Calculated properties

Task: estimate the HSE06 on r2SCAN geometries result for a Zn atom (bonded to 4 O at 1.96 to 2.20 Å) in amorphous In-Zn oxide (In:Zn = 1:5) (defect-free, quenched sample 3) (remark: such values missed their lab check; a learned potential made the glass).
Answer: zinc-67 quadrupolar coupling C_Q 30.7 MHz

Q: What does LAK on r2SCAN geometries give for a Zn atom (bonded to 4 O; 3.99 Å from the defect) (the lower in coupling of 2 such) at interstitial H (charge -1; as H on metal; nearest metals Ga at 1.6 Å, In at 2.2 Å, Zn at 2.6 Å, Zn at 2.7 Å and Ga at 3.6 Å) in amorphous oxide with a metal composition of In:Ga:Zn = 1:1:2 (remark: such values missed their lab check; a learned potential made the glass; usually not the lowest form at this charge; includes a lasting rearrangement of the glass)?
A: The zinc-67 quadrupolar coupling C_Q is -20.1 MHz.

Q: What does HSE06 on r2SCAN geometries give for a Zn atom (bonded to 4 O at 1.90 to 2.03 Å) (the 3rd highest in coupling of 4 such) in amorphous indium zinc oxide with an atomic In:Zn ratio of 1:3 (defect-free quenched configuration #5) (remark: such values missed their lab check; a learned potential made the glass; the sign means little, as η is near 1)?
A: The zinc-67 quadrupolar coupling C_Q is -23.2 MHz.

Task: estimate the r²SCAN result for a Zn atom (neighbours O at 1.96, 2.00, 2.06 and 2.22 Å; H at 1.74 Å; nearest metal In at 2.86 Å; 1.74 Å from the defect) at an O vacancy with one H 2.4 Å away (charge -1; as H on metal; the missing O was bonded to 2 Ga and 1 Zn; the metals nearest to the vacant site are Zn at 1.4 Å, Ga at 1.4 Å, Ga at 2.0 Å, Zn at 3.4 Å and Zn at 3.7 Å) in amorphous InGaZnO4 (cooled at 3 K/ps) (remark: such values missed their lab check; a learned potential made the glass; it may ionize in a larger cell; metals trap two of the electrons, and in HSE06 such forms are almost never as stable as charge +1).
Answer: zinc-67 quadrupolar coupling C_Q 31.7 MHz and EFG asymmetry parameter η 0.14

Task: estimate the LAK on r2SCAN geometries result for a Zn atom (bonded to 4 O; 3.93 Å from the defect) at an O vacancy holding two H (charge +2; as one H on metal and a hydroxyl; the missing O was bonded to 1 In and 2 Zn; nearest metals Zn at 1.7 Å, In at 2.1 Å, Zn at 2.5 Å, In at 3.4 Å and In at 3.5 Å) in amorphous In-Zn oxide (In:Zn = 2:1) (remark: such values missed their lab check; a learned potential made the glass; the sign means little, as η is near 1).
Answer: zinc-67 quadrupolar coupling C_Q -12.6 MHz

Task: estimate the LAK on r2SCAN geometries result for a Zn atom (bonded to 4 O; 2.27 Å from the defect) at interstitial H (charge -1; as a hydroxyl; nearest metals Zn at 2.3 Å, Zn at 2.4 Å, In at 2.8 Å, Zn at 3.0 Å and In at 3.0 Å) in amorphous indium zinc oxide with an atomic In:Zn ratio of 1:2 (remark: such values missed their lab check; a learned potential made the glass; it may ionize in a larger cell; metals trap two of the electrons, and in HSE06 such forms are almost never as stable as charge +1).
Answer: zinc-67 quadrupolar coupling C_Q 12.9 MHz

Q: What does r²SCAN give for a Zn atom (bonded to 4 O; 3.25 Å from the defect) at an O vacancy (charge +2; the missing O was bonded to 3 In and 1 Zn; nearest metals In at 2.2 Å, Zn at 2.4 Å, In at 2.4 Å, In at 2.5 Å and Zn at 2.8 Å) in amorphous In-Ga-Zn oxide (In:Ga:Zn = 2:1:3) (remark: such values missed their lab check; a learned potential made the glass; the sign means little, as η is near 1)?
A: The zinc-67 quadrupolar coupling C_Q is 26.8 MHz and the EFG asymmetry parameter η is 0.99.

Q: What does HSE06 on r2SCAN geometries give for a Zn atom (bonded to 4 O; 3.52 Å from the defect) at an O vacancy (charge +2; the missing O was bonded to 1 In and 2 Zn; nearest metals Zn at 2.1 Å, Zn at 2.1 Å, In at 2.5 Å, In at 3.4 Å and Zn at 3.5 Å) in amorphous indium zinc oxide with an atomic In:Zn ratio of 1:1 (remark: such values missed their lab check; a learned potential made the glass)?
A: The zinc-67 quadrupolar coupling C_Q is 12.2 MHz.

Q: What does LAK on r2SCAN geometries give for a Zn atom (bonded to 4 O; 2.20 Å from the defect) at interstitial H (charge -1; as a hydroxyl; nearest metals Zn at 2.2 Å, Zn at 2.4 Å, Ga at 2.4 Å, Zn at 2.7 Å and Zn at 2.8 Å) in amorphous In-Ga-Zn oxide (In:Ga:Zn = 1:3:6) (remark: such values missed their lab check; a learned potential made the glass; metals trap two of the electrons, and in HSE06 such forms are almost never as stable as charge +1; includes a lasting rearrangement of the glass; the sign means little, as η is near 1)?
A: The zinc-67 quadrupolar coupling C_Q is -18.0 MHz.

Q: What does r²SCAN give for a Zn atom (bonded to 4 O; 2.36 Å from the defect) at interstitial H (charge +1; as a hydroxyl; nearest metals Zn at 2.4 Å, Zn at 2.4 Å, Zn at 2.4 Å, Ga at 2.6 Å and Zn at 2.8 Å) in amorphous gallium zinc oxide with an atomic Ga:Zn ratio of 1:2 (remark: such values missed their lab check; a learned potential made the glass; includes a lasting rearrangement of the glass)?
A: The zinc-67 quadrupolar coupling C_Q is 32.8 MHz and the EFG asymmetry parameter η is 0.17.

Q: What does HSE06 on r2SCAN geometries give for a Zn atom (bonded to 4 O at 1.93 to 2.02 Å) in amorphous oxide with a metal composition of In:Ga:Zn = 1:1:4 (defect-free quenched configuration #6) (remark: such values missed their lab check; a learned potential made the glass)?
A: The zinc-67 quadrupolar coupling C_Q is 12.1 MHz.

Q: What does HSE06 on r2SCAN geometries give for a Zn atom (bonded to 4 O; to 5 O without the defect; 2.21 Å from the defect) at an O vacancy holding one H (charge +1; as H on metal; the missing O was bonded to 1 In, 1 Ga and 1 Zn; nearest metals Ga at 1.9 Å, In at 2.2 Å, Zn at 2.2 Å, Ga at 3.4 Å and Ga at 3.6 Å) in amorphous In-Ga-Zn oxide (In:Ga:Zn = 1:4:1) (remark: such values missed their lab check; a learned potential made the glass)?
A: The zinc-67 quadrupolar coupling C_Q is -9.9 MHz.

Task: estimate the HSE06 on r2SCAN geometries result for a Zn atom (bonded to 4 O; 2.89 Å from the defect) at an O vacancy holding one H (charge -1; as H on metal; the missing O was bonded to 2 In, 1 Ga and 1 Zn; nearest metals In at 1.7 Å, Ga at 1.8 Å, Zn at 2.3 Å, In at 2.5 Å and Zn at 3.8 Å) in amorphous oxide with a metal composition of In:Ga:Zn = 4:1:1 (remark: such values missed their lab check; a learned potential made the glass; metals trap two of the electrons, and in HSE06 such forms are almost never as stable as charge +1).
Answer: zinc-67 quadrupolar coupling C_Q -24.1 MHz

Task: estimate the LAK on r2SCAN geometries result for a Zn atom (bonded to 4 O; 2.20 Å from the defect) at an O vacancy (charge +2; the missing O was bonded to 1 In, 2 Ga and 1 Zn; nearest metals Zn at 2.2 Å, Ga at 2.3 Å, Ga at 2.4 Å, In at 2.5 Å and Zn at 3.4 Å) in amorphous oxide with a metal composition of In:Ga:Zn = 3:1:2 (remark: such values missed their lab check; a learned potential made the glass).
Answer: zinc-67 quadrupolar coupling C_Q 35.5 MHz

Q: What does HSE06 on r2SCAN geometries give for a Zn atom (bonded to 4 O; 2.31 Å from the defect) at interstitial H (charge -1; as a hydroxyl; nearest metals Zn at 2.3 Å, Ga at 2.4 Å, Zn at 2.9 Å, Ga at 2.9 Å and Ga at 3.1 Å) in amorphous gallium zinc oxide with an atomic Ga:Zn ratio of 2:1 (remark: such values missed their lab check; a learned potential made the glass; metals trap two of the electrons; includes a lasting rearrangement of the glass)?
A: The zinc-67 quadrupolar coupling C_Q is -8.9 MHz.

Q: What does HSE06 on r2SCAN geometries give for a Zn atom (bonded to 4 O; to 5 O without the defect; 2.57 Å from the defect) at an O vacancy with one H 3.0 Å away (charge -1; as H on metal; the missing O was bonded to 2 Ga and 1 Zn; the metals nearest to the vacant site are Zn at 1.8 Å, In at 2.0 Å, In at 2.5 Å, Ga at 3.3 Å and Ga at 3.5 Å) in amorphous oxide with a metal composition of In:Ga:Zn = 2:3:1 (remark: such values missed their lab check; a learned potential made the glass; metals trap two of the electrons, and in HSE06 such forms are almost never as stable as charge +1; includes a lasting rearrangement of the glass)?
A: The zinc-67 quadrupolar coupling C_Q is 11.2 MHz.

Q: What does LAK on r2SCAN geometries give for a Zn atom (with a share of the trapped electrons; neighbours O at 1.95, 1.98 and 2.08 Å; nearest metal Ga at 2.37 Å; 4.7 Å from the defect) at an O vacancy holding one H (charge -1; as H on metal; the missing O was bonded to 1 Ga and 2 Zn; nearest metals Zn at 1.5 Å, Zn at 2.1 Å, Ga at 2.7 Å, Ga at 2.9 Å and Ga at 3.4 Å) in amorphous Ga-Zn oxide (Ga:Zn = 1:1) (remark: such values missed their lab check; a learned potential made the glass; metals trap two of the electrons)?
A: The zinc-67 quadrupolar coupling C_Q is 16.9 MHz and the EFG asymmetry parameter η is 0.84.

Q: What does r²SCAN give for a Zn atom (bonded to 4 O; 2.62 Å from the defect) at interstitial H (charge +1; as a hydroxyl; nearest metals Zn at 2.4 Å, Zn at 2.5 Å, Zn at 2.5 Å, Zn at 2.6 Å and Zn at 2.6 Å) in amorphous Ga-Zn oxide (Ga:Zn = 1:5) (remark: such values missed their lab check; a learned potential made the glass)?
A: The zinc-67 quadrupolar coupling C_Q is -19.0 MHz and the EFG asymmetry parameter η is 0.29.

Q: What does LAK on r2SCAN geometries give for a Zn atom (bonded to 4 O; 3.61 Å from the defect) at interstitial H (charge -1; as H on metal; nearest metals Ga at 1.6 Å, Ga at 1.6 Å, Ga at 2.9 Å, Ga at 3.0 Å and Ga at 3.3 Å) in amorphous gallium zinc oxide with an atomic Ga:Zn ratio of 5:1 (remark: such values missed their lab check; a learned potential made the glass; usually not the lowest form at this charge)?
A: The zinc-67 quadrupolar coupling C_Q is 26.6 MHz.